Simulation summary

| Crystal | Case | Method | O-C distance at the transition state (a bond that the reaction forms) [Å] | Si-O distance at the transition state (a bond that the reaction breaks) [Å] | Lower bound on the transition state's imaginary frequency [cm-1] |
|---|---|---|---|---|---|
| α-cristobalite SiO2(101) with 4.9 F per nm² | etch step (*O)3SiF + CF3(g) → (*O)2SiF• + *OCF3 (CF3• breaking the Si-O back bond, from the O side), 1.63 nm² cell | r²SCAN+rVV10 | 2.02 | 1.75 | 170 |